First-principles data

formula	space group	method	ΔH$_{f}$ [eV per atom]
Ca2PbS3	P-3m1	HSE06 hybrid DFT	-1.70
trigonal V$_{3}$ReW$_{2}$P$_{6}$	#162	SOGGA	-0.72